Simulation summary

1. hydrogenated amorphous SiCN with 39 atomic percent hydrogen (simulated as Si36N22C28H54), one NO molecule, at the migration bottleneck of one glass model, centred 1.95 Å from the nearest atom before gas insertion, tightest contact 2.12 Å from guest N to host H: transition-state theory on r2SCAN+rVV10 (remark: not checked against measurements; the glass is a bond-switching model; the search can miss sites where the gas takes an electron or reacts; uncertain by an order of magnitude or more; a real film may be far more permeable) log10 of that cell's dilute-gas permeability in mol/(m s Pa) at 25 °C -18.7, log10 of that cell's dilute-gas permeability in mol/(m s Pa) at 200 °C -17.4, log10 of that cell's dilute-gas permeability in mol/(m s Pa) at 400 °C -16.7
2. aniline adsorbed on amorphous SiO2 with 4.1 OH per nm², molecularly adsorbed at 0.69 per nm²: RPBE-D3//r2SCAN+rVV10 (remark: the same calculation in r2SCAN+rVV10 missed its lab check; one small patch, and a learned potential made the glass; the surface is metastable, as it has a lower form) energy of adsorption, negative when adsorption is favorable -1.07 eV